DFT results

Compound  Method  Remark  Result
I41/a SrWO4(001) on Fd-3m Ge(100)  r2SCAN+rVV10  -  work of separation 0.644 J/m^2; shortest interatomic distance across the interface 2.03 Å; interface dipole (ID) -1.53 eV
hexagonal Ti₃SiC₂ (0001) grown on cubic Cu (111)  r2SCAN+rVV10  -  work of separation 4.30 J/m^2; shortest interatomic distance across the interface 2.50 Å; Φ(Ti₃SiC₂) − Φ(Cu) -0.0910 eV
Imma SiB3(010) on I-42d CuGaSe2(101)  r2SCAN+rVV10  -  work of separation 1.74 J/m^2; shortest interatomic distance across the interface 2.07 Å; interface dipole (ID) 0.712 eV
tetragonal PrOCl (001) grown on cubic MgSe (100)  r2SCAN+rVV10  -  work of separation 0.224 J/m^2; shortest interatomic distance across the interface 3.28 Å; interface dipole (ID) -0.121 eV
cubic MgO (100) grown on rhombohedral RbLuO₂ (0001)  r2SCAN+rVV10  -  work of separation 0.189 J/m^2; shortest interatomic distance across the interface 3.64 Å; interface dipole (ID) 0.301 eV
hexagonal WC (101̄0) grown on orthorhombic LaYO₃ (100)  r2SCAN+rVV10  this method failed a lab check: work of separation  work of separation 1.80 J/m^2
tetragonal Sr₂ZnN₂ (001) grown on cubic NaCl (100)  r2SCAN+rVV10  -  work of separation 0.853 J/m^2; shortest interatomic distance across the interface 2.62 Å; interface dipole (ID) -1.30 eV
trigonal Ag₂F (011̄1) grown on cubic Cu (100), lattice match 2  r2SCAN+rVV10  -  work of separation 2.06 J/m^2; shortest interatomic distance across the interface 2.25 Å; Φ(Ag₂F) − Φ(Cu) 0.125 eV